{"compound": "CaMg3F8", "space_group": "Immm", "method": "r2SCAN", "elastic Debye temperature θ_D [K]": 520.9}
{"compound": "Zr5Se5O3", "space_group": "No. 8", "method": "MACE-MPA-0 (machine-learned potential)", "elastic Debye temperature θ_D [K]": 289.9}
{"compound": "Ba2Cu2O3", "space_group": "No. 12", "method": "PBEsol", "elastic Debye temperature θ_D [K]": 226.8}
{"compound": "Ti2CPb", "space_group": "No. 12", "method": "HSE06", "elastic Debye temperature θ_D [K]": 344.8}
{"compound": "V2Fe3Pt3", "space_group": "C222", "method": "MACE-MPA-0 (machine-learned potential)", "elastic Debye temperature θ_D [K]": 384.0}
{"compound": "SrNi2Si", "space_group": "No. 59", "method": "PBEsol", "elastic Debye temperature θ_D [K]": 312.1}
{"compound": "ordered ZrAuAl0.5Ga0.5", "space_group": "No. 115", "method": "HSE06", "elastic Debye temperature θ_D [K]": 313.4}
{"compound": "RuRhPtAl3", "space_group": "No. 38", "method": "PBEsol", "elastic Debye temperature θ_D [K]": 471.0}
{"compound": "BaMgAsH", "space_group": "No. 129", "method": "PBEsol", "elastic Debye temperature θ_D [K]": 284.6}
{"compound": "FeCo3B2", "space_group": "No. 42", "method": "MACE-MPA-0 (machine-learned potential)", "elastic Debye temperature θ_D [K]": 649.5}
{"compound": "Ca2Mn2P2N", "space_group": "No. 12", "method": "r2SCAN", "elastic Debye temperature θ_D [K]": 502.8}
{"compound": "LaSc2Ga4", "space_group": "No. 71", "method": "PBEsol", "elastic Debye temperature θ_D [K]": 345.8}
{"compound": "ordered TiAuAl0.5In0.5", "space_group": "No. 38", "method": "SevenNet-0 (machine-learned potential)", "elastic Debye temperature θ_D [K]": 208.7}
{"compound": "ordered MgSe0.75S0.25", "space_group": "No. 215", "method": "PBEsol", "elastic Debye temperature θ_D [K]": 260.6}
{"compound": "Sc2Ag3Ga2", "space_group": "No. 65", "method": "PBEsol", "elastic Debye temperature θ_D [K]": 296.8}
{"compound": "LiCuGa2Se4", "space_group": "No. 121", "method": "PBEsol+D3", "elastic Debye temperature θ_D [K]": 247.8}
{"compound": "Pt3S2Se2Te2", "space_group": "C2/m", "method": "PBEsol", "elastic Debye temperature θ_D [K]": 212.9}
{"compound": "ordered Sr2Al2.5Ga0.5", "space_group": "No. 38", "method": "r2SCAN", "elastic Debye temperature θ_D [K]": 307.9}
{"compound": "Fe2PtCo6", "space_group": "No. 12", "method": "MACE-MPA-0 (machine-learned potential)", "elastic Debye temperature θ_D [K]": 402.6}
{"compound": "Rh3Cu7", "space_group": "No. 12", "method": "PBEsol", "elastic Debye temperature θ_D [K]": 352.4}
{"compound": "ordered Zr0.5Ti1.5CoGe", "space_group": "No. 6", "method": "PET-OMat-S (machine-learned potential)", "elastic Debye temperature θ_D [K]": 421.5}
{"compound": "HfTa2C2", "space_group": "No. 71", "method": "PBEsol", "elastic Debye temperature θ_D [K]": 447.9}
{"compound": "HfWTi2O8", "space_group": "Cmmm", "method": "PBEsol", "elastic Debye temperature θ_D [K]": 549.5}
{"compound": "Pt7Sn3", "space_group": "No. 12", "method": "PBEsol", "elastic Debye temperature θ_D [K]": 240.9}